Q: What does DFT-r2SCAN give for orthorhombic Sc₂Pt₃Si₂ in No. 55?
A: The net magnetic moment is 0.00 μB per atom.

Q: What does r2SCAN+rVV10 give for tetragonal ordered Mg₀.₅Cd₂.₅As₂ in No. 88?
A: The theoretical band gap is 0.17 eV.

Task: estimate the r2SCAN+rVV10 result for monoclinic RbTlCdSe₃ in No. 15.
Answer: bulk modulus 27 GPa

Q: What does r2SCAN+rVV10 give for tetragonal La₃Ag in No. 123?
A: The volume is 32.4 Å³ per atom.

Task: estimate the DFT-r2SCAN result for triclinic AgZnSi₃AsP₄ in No. 1.
Answer: formation energy -0.23 eV per atom

Task: estimate the HSE06+D3 result for TcN in F-43m.
Answer: volume 11.4 Å³ per atom

Task: estimate the DFT-r2SCAN result for the (0001) facet of trigonal Ti₄Be₂C₅ in No. 164.
Answer: work function 3.99 eV

Task: estimate the DFT-HSE06 result for monoclinic ordered Zr₀.₂₅Ti₀.₇₅O₂ in No. 7.
Answer: static dielectric constant 43.3